At the PBE+D3(BJ) level, MoWS4 (space group P-6m2) (remark: without LO-TO splitting) shows a highest Γ-point phonon frequency of 467 cm^-1.